First-principles data

BiSbTe3, two-dimensional crystal
functional: DFT-LDA
EA: 4.6 eV

gallium(II) sulfide, two-dimensional crystal, bilayer, one layer rotated by 180°, S directly above Ga
functional: PBE+D3(BJ)
EA: 3.9 eV